DFT results

formula & symmetry & system & functional & remark & result \\
\hline
MgAg2SiSe4 & I-42m, no. 121 & under uniaxial strain of -3% in the [001] direction & r2SCAN meta-GGA & - & energy relative to the unstrained cell 2.217 meV/atom; uniaxial stress, positive in tension -0.914 GPa \\
BaPb2MgO & P4/mmm, no. 123 & - & WC & - & volume 26.8 Å³ per atom \\
ordered MgS0.5Te0.5 & R3m, no. 160 & (0001) in-plane biaxial strain of +4.5%, no out-of-plane cell relaxation & LAK & - & energy relative to the unstrained cell 34.75 meV/atom; mean in-plane stress, positive in tension 3.971 GPa \\
MgCuP & P4/nmm & - & r2SCAN meta-GGA & - & calculated smallest direct gap 0.918 eV \\
Bi3AsSe6 & R3m, no. 160 & (0001) in-plane biaxial strain of +2%, no out-of-plane cell relaxation & SevenNet-0+D3(BJ) (machine-learned potential) & - & lowest optical phonon at the zone centre (negative if imaginary) -71.07 cm⁻¹ \\
InGaNAs & R3m, no. 160 & (0001)-plane biaxial strain: -3% & N12 & - & energy relative to the unstrained cell 17.18 meV/atom; mean in-plane stress, positive in tension -4.788 GPa \\
CsAlSeS & Ama2, no. 40 & under uniaxial strain of +0.5% in the [001] direction & DFT (PBEsol) & - & energy relative to the unstrained cell 0.030 meV/atom; uniaxial stress, positive in tension 0.055 GPa \\
CsGeSbBr6 & P312, no. 149 & constrained to the CsSnSbBr6 lattice & DFT (PBEsol) & without LO-TO splitting & top optical phonon 179 cm⁻¹ \\